DFT results

Formula  Symmetry  System  Functional  Remark  Substitutional energy [eV]
copper(I) dicyanamide  Cmcm, #63  point defect Ge_{C}, 1 out of 12  DFT (r2SCAN)  doubtful: it includes the strain energy of another functional's geometry  2.04
ordered Mg0.25Zn0.75S  I-42m, #121  point defect Sb_{S}, 1 out of 16  hybrid DFT (HSE06)  doubtful: it includes the strain energy of another functional's geometry  3.62
AgNCO  P2_1/m, #11  point defect Br_{O}, 1 out of 8  rev-vdW-DF2  doubtful: the cell isn't fully relaxed  0.66
RaSrHfSnO6  F-43m, #216  point defect Cs_{Ra}, 1 out of 4  vdW-DF2  -  4.58